Calculated properties

SOGGA gives a substitutional P impurity at the N site in Mn$_{6}$CN$_{2}$ (P$\bar{3}$1m) (1 in 6) (remark: doubtful: it includes the strain energy of another functional's geometry) a substitution energy of 2.38 eV.

r2SCAN predicts that a substitutional Nb impurity at the Ti site in Ti$_{2}$FePd$_{9}$ (P4/mmm) (1 in 8) has a substitution energy of 0.82 eV.

HSE06 predicts that a substitutional Zr impurity at the vanadium site in tetragonal scheelite bismuth vanadate (1 in 4) (remark: doubtful: it includes the strain energy of another functional's geometry) has a substitution energy of -0.23 eV.

r2SCAN gives a substitutional Zr impurity at the Nb site (site 3 of 5) in Nb$_{2}$AsP (C2) (1 in 16) (remark: doubtful) a substitution energy of -0.34 eV.